DFT results

PBEsol ΔSCF on r2SCAN geometries gives Cl on O's site next to interstitial H in Cu2O [Pn-3m] (charge -2, atom: Cl with 5 Cu at 2.24 to 2.67 Å and 1 O at 2.82 Å, part of the defect) (remark: such values missed their lab check, which had only other elements) a core-level Cl 2p binding-energy shift (relative to Cl on O's site at charge +1) of -4.34 eV.